Computed values

According to DFT (PBEsol), triclinic ordered Mo₀.₇₅W₀.₂₅O₃ in P1 (-1.5% biaxial strain in the (001) plane) has an atomic volume of 13.2 Å³ per atom.

According to r2SCAN+rVV10, YCuSnSe2S in Cc (+2.4% biaxial strain in the (100) plane) has an atomic volume of 24.2 Å³ per atom.